DFT results

| Compound | System | Theory | Remark | Result |
|---|---|---|---|---|
| pristine Cu(111) | reaction [C2H4S2]H* + HfCl4 → [C2H4S2]HfCl3* + HCl at a full inhibitor layer of 1,2-ethanedithiol (bound by ethanedithiol → C2H5S2* + ½ H2; 6.1 per nm²), 1.48 nm² supercell | optB88-vdW//r2SCAN+rVV10 | not checked against measurements; an unconfirmed saddle | ΔE_TS (vs. separated reactants) 0.05 eV; reaction barrier from the adsorbed state 0.87 eV |
| amorphous HfO₂ with 6.7 OH per 100 Å² of surface | reaction [C6H6N]* + HfCpCl3 → Cl* + [C6H6N]Hf(C5H5)Cl2 (HfCpCl3 = trichloro(cyclopentadienyl)hafnium) at a full inhibitor layer of aniline (bound by aniline + OH* → C6H6N* + H2O; 4.2 per nm²), less one molecule per cell,, cell footprint 1.19 nm², gas pressure set to 10 Pa | transition-state theory on rev-vdW-DF2//r2SCAN+rVV10 | not checked against measurements; from a constrained structure, not a true saddle; one patch of a glass that a learned potential made; with estimated vibrations | Arrhenius activation energy of the reaction from the adsorbed state at 250 °C 0.85 eV; log10 of the first-order rate constant for reaction of the adsorbed species, in s⁻¹, at 250 °C 3.7; decadic logarithm of the reaction probability per incident molecule at 250 °C -9.0 |
| pristine W(110) | reaction C4H9S* + H2 → BuSH + H* at a full inhibitor layer of butanethiol (bound by BuSH → C4H9S* + ½ H2; 6.1 per nm²), 1.48 nm² supercell | RPBE//r2SCAN+rVV10 | r2SCAN+rVV10 missed its lab check on layers' densities and losses; a higher saddle may lie on the way; a lower path may exist | ΔE_TS (vs. separated reactants) 1.42 eV; largest on-path barrier, referenced to a local minimum along the path 1.68 eV |
| bare TiN(100) | reaction MoCl5 → MoCl4* + Cl* at a full inhibitor layer of 1,2-ethanedithiol (bound by ethanedithiol → C2H5S2* + ½ H2; 3.4 per nm²), 1.78 nm² cell, gas at 10 Pa | transition-state theory on r2SCAN+rVV10 | not checked against measurements; from a constrained structure, not a true saddle; other bonds change too; the inhibitors move aside, over an unknown barrier; the rate leaves out the wait in a deeper state, so may be far too fast; the reference layer relaxed to a lower form; the top may be a constrained point on the way into the layer; with estimated vibrations | log10 of the reverse rate constant in s⁻¹ at 400 °C 1.3; decadic logarithm of the reaction probability per incident molecule at 400 °C 0.0 |